Simulation summary

Formula	System	Theory	Remark	Result
polar Pca2₁ HfO$_2$ with cation-site fractions of 3.12% Ca and 6.25% Ta	zero pressure, single Hf$_{29}$Ta$_2$CaO$_{64}$ SQS realization, lowest switching path found with all atoms free to move independently, 32 f.u.	r2SCAN+rVV10	not checked against measurements	transition-state energy for polarization switching, relative to the initial polar state 57.3 meV per formula unit
polar orthorhombic (Pca21) HfO2 with Ca on 6.25% of the cation sites and compensating vacancies on 3.12% of the O sites	(001) film at +2% biaxial strain, one quasi-random Hf30Ca2O62 cell, uniform polarization reversal with the polar and spacer layers swapping roles	LDA	not checked against measurements	transition-state energy for polarization switching, relative to the initial polar state 41.2 meV per formula unit; energy of the switched state referenced to the as-built state, dopants staying on the same sites 35.2 meV per formula unit; c-axis spontaneous polarization, half the polarization change on switching 43.0 μC/cm2
polar orthorhombic Hf$_{0.5}$Zr$_{0.5}$O$_2$ (space group Pca2_1) with 3.12% of the cations replaced by La and 1.56% of the anions replaced by H	σ = 0, Zr$_{16}$Hf$_{15}$LaO$_{63}$H SQS (one configuration), homogeneous P reversal through Pbcm, O anions traversing the metal planes	PBEsol	not checked against measurements	transition-state energy for polarization switching, relative to the initial polar state 147.5 meV per formula unit; energy of the switched state referenced to the as-built state, dopants staying on the same sites 0.8 meV per formula unit; c-axis spontaneous polarization, half the polarization change on switching 66.5 μC/cm2
polar orthorhombic (Pca21) HfO2 with Mg on 3.12% of the cation sites and compensating vacancies on 1.56% of the O sites	(001) film at +2% biaxial strain, one quasi-random Hf31MgO63 cell, uniform polarization reversal with the polar and spacer layers swapping roles	LDA	not checked against measurements	transition-state energy for polarization switching, relative to the initial polar state 24.8 meV per formula unit; energy of the switched state referenced to the as-built state, dopants staying on the same sites 13.6 meV per formula unit; c-axis spontaneous polarization, half the polarization change on switching 48.1 μC/cm2
wurtzite ZnO alloyed with Be at 8.33% of the cation sites	(0001)-oriented film at +3% epitaxial strain, biaxial, one Zn$_{44}$Be$_4$O$_{48}$ special quasirandom structure, uniform switching through the hexagonal layered (h-BN-type) phase	r2SCAN+rVV10	not checked against measurements	transition-state energy for polarization switching, relative to the initial polar state 126.9 meV per formula unit; energy of the switched state referenced to the as-built state, dopants staying on the same sites 0.1 meV per formula unit; c-axis spontaneous polarization, half the polarization change on switching 75.0 μC/cm2
polar orthorhombic (Pca21) HfO2 with Gd on 12.5% of the cation sites and compensating vacancies on 3.12% of the O sites	(001) film at +2% biaxial strain, one quasi-random Hf28Gd4O62 cell, uniform polarization reversal with oxygen crossing the cation planes, through Pbcm	PBEsol	not checked against measurements	transition-state energy for polarization switching, relative to the initial polar state 179.7 meV per formula unit; energy of the switched state referenced to the as-built state, dopants staying on the same sites 24.8 meV per formula unit; c-axis spontaneous polarization, half the polarization change on switching 70.3 μC/cm2
wurtzite Al$_{0.67}$Sc$_{0.33}$N alloyed with Y at 16.7% of the cation sites	(0001) film, +1% biaxial strain, one Al$_{24}$Sc$_{16}$Y$_8$N$_{48}$ SQS, lowest-barrier unconstrained switching path found, 48 f.u.	PBEsol	not checked against measurements	transition-state energy for polarization switching, relative to the initial polar state 33.0 meV per formula unit
wurtzite AlN with Li on 8.33% of the cation sites and Si on 16.7% of the cation sites	stress-free, one quasi-random Al36Si8Li4N48 cell, uniform polarization reversal through the layered hexagonal structure	HSE06 on r2SCAN+rVV10 geometries	not checked against measurements	transition-state energy for polarization switching, relative to the initial polar state 255.6 meV per formula unit
wurtzite AlN with Zn on 8.33% of the cation sites and Ti on 8.33% of the cation sites	(0001) film at -1% biaxial strain, one quasi-random Al40Zn4Ti4N48 cell, uniform polarization reversal through the layered hexagonal structure	r2SCAN	not checked against measurements	transition-state energy for polarization switching, relative to the initial polar state 434.6 meV per formula unit; energy of the switched state referenced to the as-built state, dopants staying on the same sites 4.1 meV per formula unit; c-axis spontaneous polarization, half the polarization change on switching 135.4 μC/cm2
polar Pca2₁ HfO$_2$ with cation-site fractions of 6.25% Sr and 6.25% Mo	zero stress, single Hf$_{28}$Sr$_2$Mo$_2$O$_{64}$ SQS cell, homogeneous polarization switching with polar and spacer layers interchanged	LDA	not checked against measurements	transition-state energy for polarization switching, relative to the initial polar state 40.9 meV per formula unit; energy of the switched state referenced to the as-built state, dopants staying on the same sites -5.8 meV per formula unit; c-axis spontaneous polarization, half the polarization change on switching 55.9 μC/cm2
polar orthorhombic (Pca21) HfO2 with Al on 6.25% of the cation sites and Nb on 6.25% of the cation sites	(001) film at -2% biaxial strain, one quasi-random Hf28Al2Nb2O64 cell, uniform polarization reversal through the tetragonal structure	HSE06 on r2SCAN+rVV10 geometries	not checked against measurements; the tetragonal structure is distorted	transition-state energy for polarization switching, relative to the initial polar state 71.9 meV per formula unit
polar orthorhombic Hf$_{0.5}$Zr$_{0.5}$O$_2$ (space group Pca2_1) with 6.25% of the cations replaced by La and 3.12% of the anions replaced by H	zero pressure, single Hf$_{15}$Zr$_{15}$La$_2$O$_{62}$H$_2$ SQS realization, lowest switching path found with all atoms free to move independently, 32 f.u.	r2SCAN+rVV10	not checked against measurements	transition-state energy for polarization switching, relative to the initial polar state 39.8 meV per formula unit
wurtzite GaN alloyed with Lu at 33.3% of the cation sites	(0001) film, 0% biaxial strain, one Ga$_{32}$Lu$_{16}$N$_{48}$ SQS, lowest-barrier unconstrained switching path found, 48 f.u.	r2SCAN	not checked against measurements	transition-state energy for polarization switching, relative to the initial polar state 68.8 meV per formula unit
polar Pca2₁ Hf$_{0.5}$Zr$_{0.5}$O$_2$ with cation-site fractions of 6.25% Al and 6.25% Ta	uniform cation-plane-crossing switching path through Pbcm (oxygen crosses), (001) film, ε$_{biax}$ = -2%, one quasirandom Hf$_{14}$Zr$_{14}$Al$_2$Ta$_2$O$_{64}$ cell	HSE06 on r2SCAN+rVV10 geometries	not checked against measurements	transition-state energy for polarization switching, relative to the initial polar state 150.9 meV per formula unit
Pca2₁ ZrO$_2$ with 6.25% Nd on cation sites, compensated by vacancies on 1.56% of O sites	(111) film, 0% biaxial strain, one Zr$_{30}$Nd$_2$O$_{63}$ SQS, lowest-barrier unconstrained switching path found, 32 f.u.	LDA	not checked against measurements	transition-state energy for polarization switching, relative to the initial polar state 22.5 meV per formula unit
Ti-alloyed polar Pca2₁ Hf$_{0.5}$Zr$_{0.5}$O$_2$ with Ti on 12.5% of cation sites	uniform cation-plane-crossing switching path through Pbcm (oxygen crosses), (111) film, ε$_{biax}$ = +2%, one quasirandom Hf$_{14}$Zr$_{14}$Ti$_4$O$_{64}$ cell	r2SCAN	not checked against measurements	transition-state energy for polarization switching, relative to the initial polar state 168.0 meV per formula unit; energy of the switched state referenced to the as-built state, dopants staying on the same sites 4.4 meV per formula unit; c-axis spontaneous polarization, half the polarization change on switching 86.9 μC/cm2